{"compound": "PbBiS2Br", "space_group": "P21/m", "method": "hybrid DFT (HSE06)", "computed minimum direct band gap [eV]": 1.94, "computed fundamental gap including spin–orbit effects [eV]": 1.67, "computed minimum direct band gap with spin-orbit coupling [eV]": 1.71}
{"compound": "rhombohedral CdS", "space_group": "R3m", "measured": "CdS (greenockite, P63mc): band gap = 2.4 eV; CdS (wurtzite, P63mc): band gap = 2.5 eV (bulk)", "method": "hybrid DFT (HSE06)", "computed minimum direct band gap [eV]": 2.18, "computed fundamental gap including spin–orbit effects [eV]": 2.16}
{"compound": "monoclinic MoRb2Cl2F4", "space_group": "C2/m", "method": "hybrid DFT (HSE06)", "computed minimum direct band gap [eV]": 2.61}
{"compound": "orthorhombic perovskite ZrCaS3", "method": "GW (G0W0 from r2SCAN)", "computed minimum direct band gap [eV]": 2.29, "VBM quasiparticle weight Z": 0.75, "Z(CBM)": 0.76, "computed fundamental gap including spin–orbit effects [eV]": 2.28, "computed minimum direct band gap with spin-orbit coupling [eV]": 2.28}